KO3SeTl in P-3m1 was studied in r2SCAN, where its calculated spin-orbit-corrected direct band-gap energy equals 3.24 eV.
Within r2SCAN, Sb3O7F in Cmmm is found to have a calculated spin-orbit-corrected direct band-gap energy of 0.86 eV.